formula, system, functional, remark, polarization switching barrier [meV per 4-atom cell]
single layer of SnS-type GeS, "biaxial strain: -4%, polarization reversal: uniform, lattice: fixed", HSE06 on r²SCAN+rVV10 geometries, not checked against measurements; not at this method's own saddle, 461.23